When In5Ga2AlAs8 (space group P-4) is calculated with HSE06, the bandgap calculated with spin–orbit coupling (SOC) is 0.71 eV, the density is 5.30 g/cc and the E_compound − E_competing phases is 11 meV atom⁻¹.
We ran r2SCAN on Ca11MoC24 (space group Pm) and found that its ΔHf is -0.08 eV atom⁻¹.
When MgAl₃B₃O₁₀ (space group P1̄) is calculated with r2SCAN, the bulk modulus B0 is 230 GPa.
We ran r2SCAN+U+rVV10 on CaPbBi₂Mn₄Al₂O₁₆ (space group Pm) and found that its ΔHf is -2.15 eV atom⁻¹.
When Zn₂TaN₃ (space group Cmc2₁) is calculated with the study of doping limits (r2SCAN, against HSE06's band edges), the p-type pinning energy relative to the VBM is 1.26 eV, the E_CBM − E_pin for n-type doping is 0.30 eV and the lesser of the p-type doping limit above EV and the n-type doping limit below EC is 0.30 eV.
When TaMo₂Te₅I (space group Pmmn) is calculated with r2SCAN+rVV10, the volume per atom is 26.3 Å³ per atom.
We ran r2SCAN on the (051) surface of Ni₃Ga₂Si₄ (space group Immm) (no spin) and found that its surface energy σ is 1.43 J m⁻².
When KMgBO3 (space group P213) is calculated with HSEsol, the calculated min. direct gap is 6.39 eV, the density is 2.62 g/cc and the E_compound − E_competing phases is 4 meV atom⁻¹. Measurements on it find a density of 2.543 g/cm³ (powder, X-ray density, X-ray diffraction).
We ran r2SCAN on MnIr4 (space group I4/m) and found that its net magnetization is 0.00 μB/atom.
When the (041) surface of TiTaN₃ (space group Cmcm) is calculated with PBEsol, the electron work function is 5.06 eV.
When NiAl₆TiO₁₂ (space group R3̄) is calculated with r2SCAN, the G is 134 GPa and the modulus of elasticity in tension is 338 GPa.
When CsPb₂₆Se₂₆Br (space group Fm3̄m) is calculated with r2SCAN, the G is 25 GPa and the modulus of elasticity in tension is 63 GPa.